trigonal titanium(IV) sulfide in P-3m1, #164 / DFT-LDA / lowest optical phonon at the zone centre (negative if imaginary): 193.5 cm⁻¹
orthorhombic Au1 Cu1 Pd1 Sn1 in Pmm2, #25 / r2SCAN meta-GGA / density of states within about 0.2 eV of the Fermi level: 0.347 states/eV per atom
ScIn2GaO6 in R3 / r²SCANh / calculated smallest direct gap: 3.777 eV
rhombohedral Co4 Fe2 Pb1 Si1 in R-3m, #166, ε_biax = -1% in the (0001) plane / DFT (PBE) / lattice constant a: 4.000 Å / lattice constant c: 21.88 Å / density: 9.578 g/cm³ / mean distance to the nearest neighbour: 2.385 Å / shortest distance from Si to its first shell of neighbours: 2.269 Å / longest distance from Si to its first shell of neighbours: 2.422 Å
Cu2PbSnTe4 in I-4 / DFT (PBEsol) / lattice constant a: 6.376 Å / lattice constant c: 12.54 Å / density: 6.277 g/cm³ / mean distance to the nearest neighbour: 2.652 Å
monoclinic ordered In0.6Al0.4P0.6As0.4 in Cm, #8, ε_biax = -1.5% in the (001) plane / DFT (PBEsol) / mean electron effective mass: 0.08 electron masses
KLaMoO4 in I4mm / DFT (PBE) / volume: 14.3 Å³ per atom
alpha-NaAlO2 in R-3m, +0.5% uniaxial strain along [1-100] / DFT (PBE) / volume: 9.8 Å³ per atom
monoclinic Cr2 Cu1 S2 Te2 in Cm, #8, ε_biax = -1.5% in the (100) plane / DFT (PBEsol) / density of states within about 0.4 eV of the Fermi level: 0.347 states/eV per atom / spin polarisation near the Fermi level: 36.41 % / largest spin moment on one atom: 2.803 μB / energy relative to the unstrained cell: 3.408 meV/atom / mean in-plane stress, positive in tension: -1.798 GPa
triclinic B2 Cl1 La1 O4 in P-1, #2, at 12 gigapascals / HSE06@PBE / calculated band gap: 7.57 eV
cubic Mg4 O8 Pb1 Si1 in F-43m, #216 / optB88-vdW (remark: doubtful) / hole mass (harmonic mean over directions): 3.760 m_e
zinc-blende Si0.5Ge0.5 in F-43m, #216 / SevenNet-l3i5 (machine-learned potential) / bulk modulus: 79 GPa